Simulation summary

## reaction Ir(EtCp)(cod)* → Ir(EtCp)* + cod* on Ir(211) precovered with 7.7 CO per nm², 1.82 nm² cell, cod: 1,5-cyclooctadiene
rev-vdW-DF2 results
remark: this method missed its lab check on clean surfaces' barriers; the path may rise further; only an estimate, as no saddle converged
transition-state energy relative to the adsorbed reactant: 3.61 eV
ETS relative to the gas-phase reactant: 1.73 eV

## breakdown of Rh(CH2CHCH2)3* into Rh(CH2CHCH2)2* and CH2CHCH2* on an Rh(111) surface carrying a preadsorbed O layer of 10.2 atoms per nm², slab area 1.57 × 10⁻¹⁴ cm² per cell
RPBE//rev-vdW-DF2 results
remark: an adsorbed state may be short-lived; the path may rise further; only an estimate, as no saddle converged; the reactant is unbound in this method, so this means little
transition-state energy relative to the adsorbed reactant: 0.39 eV